Calculated properties

Q: What does HSE06 give for substitutional Cu on the B site in boron nitride in F4̄3m, No. 216 (total magnetization (μB): 1 for q = -1, 0 for q = -2)?
A: The (-/2-) level relative to the valence band maximum is 3.76 eV and the (-/2-) level's depth below the conduction band minimum is 2.03 eV.

Task: estimate the HSE06 result for interstitial C in GaAlSb2 in P-4m2 (an ordered alloy) (remark: a charge may not be stable; a lower state may be missing; spin-orbit coupling matters here, and is left out; this method missed its lab check).
Answer: (-/2-) level relative to the valence band maximum 0.95 eV and (-/2-) level's depth below the conduction band minimum 0.14 eV

Task: estimate the rev-vdW-DF2 result for Si substituting for Sn in free-standing monolayer SnO (remark: the same atoms are lower as another defect; such values missed their lab check).
Answer: (+/0) level relative to the valence band maximum 1.50 eV, (+/0) level's depth below the conduction band minimum 1.55 eV, absolute (+1/0) transition level (vacuum level = 0) -4.08 eV, (0/-) level relative to the valence band maximum 2.70 eV, (0/-) level's depth below the conduction band minimum 0.35 eV and absolute (0/-1) transition level (vacuum level = 0) -2.88 eV

Task: estimate the dielectric-dependent range-separated hybrid r2SCAN result for an in-plane Cl_S–Cl_S neighbour pair in unsupported monolayer 2H-MoS₂ (remark: such values missed their lab check).
Answer: (2+/+) level relative to the valence band maximum 0.58 eV, (2+/+) level's depth below the conduction band minimum 2.17 eV, absolute (+2/+1) transition level (vacuum level = 0) -6.08 eV, (+/0) level relative to the valence band maximum 1.52 eV, (+/0) level's depth below the conduction band minimum 1.23 eV and absolute (+1/0) transition level (vacuum level = 0) -5.14 eV

Task: estimate the G0W0@r2SCAN + r2SCAN relaxation energies result for W on Al's site in Ga7AlAs8 in F-43m (an ordered alloy) (remark: spin-orbit coupling matters here, and is left out; less sure for a partly filled d or f shell; not converged with the cell's size; not checked against measurements).
Answer: (0/-) level relative to the valence band maximum 1.43 eV

Task: estimate the HISS result for a substitutional Bi dopant next to a N interstitial defect in c-silicon (total magnetization (μB): 1 for q = +1, 0 for q = 0) (remark: this method missed its lab check).
Answer: (+/0) level relative to the valence band maximum 0.54 eV and (+/0) level's depth below the conduction band minimum 0.89 eV

Q: What does HISS give for substitutional Nb on the In site in zinc-blende indium phosphide in F4̄3m, No. 216 (total magnetization (μB): 1 for q = +1, 2 for q = 0) (remark: this method missed its lab check)?
A: The (+/0) level relative to the valence band maximum is 0.63 eV and the (+/0) level's depth below the conduction band minimum is 1.10 eV.

Q: What does dielectric-dependent range-separated hybrid r2SCAN give for Br on Se's site in free-standing monolayer InSe (remark: such values missed their lab check)?
A: The (+/-) level relative to the valence band maximum is 2.40 eV, the (+/-) level's depth below the conduction band minimum is 0.78 eV and the absolute (+1/-1) transition level (vacuum level = 0) is -4.55 eV.

Q: What does HSE06 give for Pd on Ti's site in anatase TiO2 in I41/amd (remark: less sure for a partly filled d or f shell; a charge may not be stable; the host's gap is unsure)?
A: The (2-/3-) level relative to the valence band maximum is 3.45 eV and the (2-/3-) level's depth below the conduction band minimum is 0.22 eV.

Q: What does DD-r2SCAN give for a sulfur–zinc divacancy in zinc-blende ZnS (most stable geometry for each charge state) (remark: not checked against measurements)?
A: The (0/2-) level relative to the valence band maximum is 2.63 eV, the pressure coefficient of the (0/-2) charge transition level with respect to the valence band edge is -105 meV/GPa and the rate of change with pressure of E_C − E_T for the (0/-2) level is 167 meV/GPa.

Task: estimate the r²SCAN result for substitutional Sn on the Ga site next to a Ga vacancy in alpha-gallium nitride (most stable geometry for each charge state) (remark: not checked against measurements).
Answer: (-/2-) level relative to the valence band maximum 1.50 eV, pressure coefficient of the (-1/-2) charge transition level with respect to the valence band edge 5 meV/GPa and rate of change with pressure of E_C − E_T for the (-1/-2) level 31 meV/GPa

Q: What does HSE06 give for substitutional S on the O site in MgO₂Zn in Pmc2₁, No. 26 (ordered alloy, lattice site 2a, coordination shell Mg ×2, Zn ×2 at avg. 1.98 Å) (remark: the host's gap may be too narrow)?
A: The (2+/0) level relative to the valence band maximum is 0.70 eV and the (2+/0) level's depth below the conduction band minimum is 3.17 eV.

Q: What does DD-r2SCAN give for substitutional Hf on the Al site next to substitutional Si on the Al site in theta-aluminum oxide in C2/m, No. 12 (most stable geometry for each charge state) (remark: not checked against measurements)?
A: The (0/-) level relative to the valence band maximum is 7.31 eV, the pressure coefficient of the (0/-1) charge transition level with respect to the valence band edge is 4 meV/GPa and the rate of change with pressure of E_C − E_T for the (0/-1) level is 42 meV/GPa.

Task: estimate the HSE06 result for substitutional B on the Mg site next to substitutional Ga on the Mg site in magnesium oxide in Fm3̄m, No. 225 (most stable geometry for each charge state) (remark: not checked against measurements).
Answer: (2+/0) level relative to the valence band maximum 5.10 eV, pressure coefficient of the (+2/0) charge transition level with respect to the valence band edge 35 meV/GPa and rate of change with pressure of E_C − E_T for the (+2/0) level 29 meV/GPa

Task: estimate the DD-r2SCAN result for substitutional Ca on the Ga site next to a Ga vacancy in monoclinic gallium(III) oxide (on Ga bonded to 4 O at 1.84 Å on average and Ga bonded to 4 O at 1.84 Å on average, magnetization 3 μB per cell at charge +3 and 4 μB per cell at charge +2) (remark: it has rearranged away from the named sites; the same atoms are lower as another defect; the spin is unsure; one charge is never the lowest (negative U)).
Answer: (3+/2+) level relative to the valence band maximum 0.93 eV and (3+/2+) level's depth below the conduction band minimum 4.61 eV

Task: estimate the HSE06 result for substitutional Pt on the Zr site in HZO in P2₁, No. 4 (ordered alloy) (remark: spin-orbit coupling matters here, and is left out; less sure for a partly filled d or f shell; a charge may not be stable; the host's gap may be too narrow).
Answer: (0/-) level relative to the valence band maximum 2.88 eV, (0/-) level's depth below the conduction band minimum 2.86 eV, (-/2-) level relative to the valence band maximum 3.04 eV and (-/2-) level's depth below the conduction band minimum 2.69 eV